First-principles data

- VMn2Si in P4/mmm, +3% biaxial strain in the (001) plane: DFT-LDA net magnetization 0.18 μ_B/atom
- Ti5Mg2 in C2/m: GGA-PBEsol atomic volume 17.5 Å3/atom
- MoRuIrO6 in P3m1: GGA-PBEsol near-Fermi-level density of states (DOS, window half-width ≈ 0.2 eV) 0.290 states/eV per atom, spin polarisation of the electronic states near the Fermi level -5.11 %, highest spin magnetic moment among all atomic sites 1.080 Bohr magnetons
- RuCuAg2Co2 in C2/m: PET-OMat-S (machine-learned potential) enthalpy of formation 0.40 eV/atom
- Li2AgAsTe4 in I-42m: PET-MAD-S 1.6 (machine-learned potential) c44 5.84 GPa, Poisson's ratio from the Hill-averaged bulk and shear moduli 0.386, polycrystalline longitudinal elastic wave velocity v_l 2.775 km/s, v_t (polycrystal) 1.196 km/s, Debye temperature from elastic constants 129.5 K
- NiPtBa2S6 in Fm-3m: GGA-PBEsol bulk modulus B 84 GPa
- PtCoFe in Pnma, on the lattice of FeCoNi: GGA-PBEsol polycrystalline longitudinal elastic wave velocity v_l 6.003 km/s, v_t (polycrystal) 2.915 km/s, Debye temperature from elastic constants 443.4 K
- Re2Ta2S6TeSe in Cm: HSE06 hybrid DFT enthalpy of formation -0.78 eV/atom
- NbSnO4 in Cmmm: PET-OMat-S (machine-learned potential) lowest Γ-point phonon frequency excluding acoustic modes (imaginary reported as negative) 136.7 1/cm
- ZrAl2MgO6 in P-3m1: HSE06 hybrid DFT calculated minimum direct energy gap 3.225 eV
- fcc argon in Fm-3m, +0.8% biaxial strain in the (111) plane: GLLB-SC (remark: doubtful) hole conductivity effective mass (directional harmonic mean) 3.606 m_e
- Cr8TaZr3 in R3m: GGA-PBEsol atomic volume 14.3 Å3/atom
- VPbO3 in P21/m, no spin: GGA-PBEsol calculated electronic band gap 0.00 eV
- Mn2KCl7 in Cmmm: HSE06 hybrid DFT (remark: not the ground state) net magnetization 0.80 μ_B/atom
- NiRu3W2 in Cm, -1.2% biaxial strain in the (100) plane: r2SCAN meta-GGA near-Fermi-level density of states (DOS, window half-width ≈ 0.2 eV) 0.976 states/eV per atom, total energy per atom referenced to zero strain 4.573 meV per atom, average in-plane stress (tensile positive) -4.403 GPa
- Cs3RbIr2Cl2Br10 in Pmm2, at 4 GPa: HSE12 highest spin magnetic moment among all atomic sites 0.754 Bohr magnetons
- Zr3Ti3C2N4 in Pmm2, +1.2% uniaxial strain along [010]: OFR2 near-Fermi-level density of states (DOS, window half-width ≈ 0.4 eV) 0.347 states/eV per atom
- Zn4MgS4Te in Imm2: r2SCAN meta-GGA atomic volume 21.9 Å3/atom
- Nb3B2 in P4/mbm: PET-MAD-S 1.6 (machine-learned potential) atomic volume 12.7 Å3/atom
- In9ScCa2 in I4/mmm: GGA-PBEsol enthalpy of formation -0.36 eV/atom
- PdNbSi in Pnma, +2.4% biaxial strain in the (010) plane: r²SCAN+SOC near-Fermi-level density of states (DOS, window half-width ≈ 0.4 eV) 0.521 states/eV per atom
- W3TiC2Ge2 in P3m1, on the lattice of Nb3TiC2Ge2: PET-MAD-S 1.6 (machine-learned potential) c44 98.10 GPa, Poisson's ratio from the Hill-averaged bulk and shear moduli 0.275, polycrystalline longitudinal elastic wave velocity v_l 4.563 km/s, v_t (polycrystal) 2.542 km/s, Debye temperature from elastic constants 349.8 K
- AuNiIn2 in P3m1: GGA-PBEsol atomic volume 18.9 Å3/atom
- Cd6Zn4SeSTe8 in P1, +0.5% biaxial strain in the (001) plane: r2SCAN meta-GGA atomic volume 30.9 Å3/atom